Computed values

r2SCAN+rVV10 predicts that α-VSr2O4 (001) (space group I4/mmm) (12.6 Å film) (remark: doubtful: it includes the strain energy of another functional's geometry) has an E_surf of 0.89 J/m^2.
DFT-LDA predicts that Mo2W (010) (space group Fmmm) (8.9 Å film) (remark: doubtful: it includes the strain energy of another functional's geometry) has an E_surf of 3.35 J/m^2.